Computed values

formula & symmetry & case & theory & calculated band gap [eV] & measured \\
\hline
Cd5Pt & #189 & constrained to the PtAg5 lattice & hybrid DFT (HSE06) & 0.00 & - \\
ZrSrO2Se & #99 & - & PBE0-1/3 & 4.60 & - \\
half-Heusler SnPdHf & - & - & hybrid DFT (HSE06) & 0.60 & - \\
full-Heusler BiAuSr2 & - & - & DFT (r2SCAN) & 0.66 & - \\
EuGe2-type BaSi2 & - & - & MGGAC & 0.00 & BaSi2 (Pnma): band gap = 1.3 eV \\
BeMg2Se3 & #9 & constrained to the Mg2BeS3 lattice & hybrid DFT (HSE06) & 3.52 & - \\
LiCsSO4 & #216 & - & B1WC & 7.04 & - \\
SrO & Pm-3m & - & WC & 2.74 & SrO (Fm-3m): band gap = 5.8 eV \\